First-principles data

amorphous InGaZnO4 (cooled at 270 K/ps), O atom (bonded to 3 Ga at 1.85 to 1.98 Å), defect-free, quenched sample 6 by HSE06 on r2SCAN geometries (remark: such values missed their lab check; a learned potential made the glass) -> oxygen-17 quadrupolar coupling C_Q 4.95 MHz